DFT results

Li3N (P6/mmm) (-2% biaxial strain in the (0001) plane) was studied in AM05, where its E(ε) − E(0) equals 4.690 meV/atom and its mean in-plane normal stress in the tension-positive convention equals -3.413 GPa. HfTi2VO8 (C222, #21) (ε_biax = +1.6% in the (100) plane) was studied in PET-OMat-S (machine-learned potential), where its E(ε) − E(0) equals 4.022 meV/atom and its mean in-plane normal stress in the tension-positive convention equals 3.193 GPa. Cs4K2SbP (P-6m2, #187) (uniaxial [0001] strain of +1%) was studied in r2SCAN meta-GGA, where its E(ε) − E(0) equals 0.221 meV/atom and its applied uniaxial stress (σ > 0 for tension) equals 0.181 GPa. Within PET-OMat-S (machine-learned potential), mu-Nb6Co7 (R-3m) (-1% uniaxial strain along [0001]) is found to have an E(ε) − E(0) of 1.276 meV/atom and an applied uniaxial stress (σ > 0 for tension) of -2.917 GPa. Within PET-OMAD-S (machine-learned potential), tetrabasic lead sulfate (Pb5SO8) (+2% biaxial strain parallel to (001), zero out-of-plane strain) is found to have an E(ε) − E(0) of 2.621 meV/atom and a mean in-plane normal stress in the tension-positive convention of 1.050 GPa. 3R graphite (C) (uniaxial [1-100] strain of +2.4%) was studied in GFN1-xTB (tight binding), where its E(ε) − E(0) equals 15.90 meV/atom and its applied uniaxial stress (σ > 0 for tension) equals 24.59 GPa. Within r²SCAN+D3(BJ), In3GaTeSe2S (P2/m) (+0.75% shear strain between [100] and [010]) is found to have an E(ε) − E(0) of 0.125 meV/atom and a shear stress of 0.186 GPa. Within SevenNet-l3i5 (machine-learned potential), CdHgS2 (R3m) (+0.75% biaxial strain in the (10-10) plane) is found to have an E(ε) − E(0) of 0.640 meV/atom and a mean in-plane normal stress in the tension-positive convention of 0.512 GPa.